Computed values

| formula | symmetry | functional | calculated smallest direct gap [eV] |
|---|---|---|---|
| RbKZnSe | No. 216 | AM05 | 1.814 |